{"formula": "(11-20)-oriented GaAl₅ surface", "sg": "P-6m2, hexagonal", "case": "7.1 Å film", "xc": "DFT (PBEsol)", "remark": "doubtful", "electronic density of states near the Fermi level (within about 0.2 eV) [states/eV per atom]": 0.569}
{"formula": "(001)-oriented VCu₂ surface", "sg": "I4/mmm, tetragonal", "case": "11.3 Å film", "xc": "DFT (PBEsol)", "electronic density of states near the Fermi level (within about 0.2 eV) [states/eV per atom]": 1.058}
{"formula": "(11-20)-oriented Zr₃MoAl₂N₂ surface", "sg": "P3m1, trigonal", "case": "6.4 Å film", "xc": "r2SCAN+D3(BJ)-ATM", "electronic density of states near the Fermi level (within about 0.2 eV) [states/eV per atom]": 0.579}
{"formula": "Hf₂NbTe₆", "sg": "C2/m, monoclinic", "xc": "DFT-LDA", "electronic density of states near the Fermi level (within about 0.2 eV) [states/eV per atom]": 0.519}
{"formula": "(010)-oriented VNiGe surface", "sg": "P2₁/m, monoclinic", "case": "4.0 Å film", "xc": "HSE06 hybrid DFT", "electronic density of states near the Fermi level (within about 0.2 eV) [states/eV per atom]": 0.418}
{"formula": "RhNi2Al3", "sg": "P4/mmm", "xc": "DFT-LDA", "electronic density of states near the Fermi level (within about 0.2 eV) [states/eV per atom]": 0.364}
{"formula": "(110)-oriented Hf₂Zr₂TiN₅ surface", "sg": "I4mm, tetragonal", "case": "9.0 Å film", "xc": "HSE06 hybrid DFT", "electronic density of states near the Fermi level (within about 0.2 eV) [states/eV per atom]": 0.328}
{"formula": "(110)-oriented Ru₂CoCuAl₂ surface", "sg": "P4/mmm, tetragonal", "case": "8.2 Å film", "xc": "WC", "electronic density of states near the Fermi level (within about 0.2 eV) [states/eV per atom]": 1.027}
{"formula": "Hf₂N (dihafnium nitride)", "sg": "P-3m1, trigonal", "case": "(10-10) slab, 8.3 Å film", "xc": "TM", "electronic density of states near the Fermi level (within about 0.2 eV) [states/eV per atom]": 1.133}
{"formula": "(11-20)-oriented CoNi₃ surface", "sg": "R-3m, rhombohedral", "case": "7.3 Å film", "xc": "r2SCAN meta-GGA", "electronic density of states near the Fermi level (within about 0.2 eV) [states/eV per atom]": 0.972, "spin polarization around the Fermi energy [%]": -68.29, "maximum local spin moment [Bohr magnetons]": 2.103}
{"formula": "(010)-oriented TiPtSi₂ surface", "sg": "Pmn2₁, orthorhombic", "case": "5.6 Å film", "xc": "r2SCAN+SOC", "electronic density of states near the Fermi level (within about 0.2 eV) [states/eV per atom]": 0.644}
{"formula": "(110)-oriented RuPtNi₂ surface", "sg": "P4/mmm, tetragonal", "case": "7.4 Å film", "xc": "r2SCAN meta-GGA", "electronic density of states near the Fermi level (within about 0.2 eV) [states/eV per atom]": 1.406}
{"formula": "(10-10)-oriented Mg₄Au₃In surface", "sg": "R-3m, rhombohedral", "case": "6.8 Å film", "xc": "HSE06 hybrid DFT", "remark": "doubtful: the cells may differ in a second way, such as a distortion that only some of them made, so their differences needn't come from the stated change", "electronic density of states near the Fermi level (within about 0.2 eV) [states/eV per atom]": 0.312}
{"formula": "MgY₂Au", "case": "thin film exposing the (110) face, about 8 Å thick, with Pd for the outermost Au", "xc": "vdW-DF-cx", "remark": "doubtful", "electronic density of states near the Fermi level (within about 0.2 eV) [states/eV per atom]": 1.084}
{"formula": "(111)-oriented CaTl₃ surface", "sg": "Pm-3m, cubic", "case": "16.5 Å film", "xc": "HSE06 hybrid DFT", "remark": "doubtful", "electronic density of states near the Fermi level (within about 0.2 eV) [states/eV per atom]": 0.543}
{"formula": "(010)-oriented Ru₂CoNiGe₄ surface", "sg": "Cm, monoclinic", "case": "7.5 Å film", "xc": "HSEsol", "electronic density of states near the Fermi level (within about 0.2 eV) [states/eV per atom]": 0.321}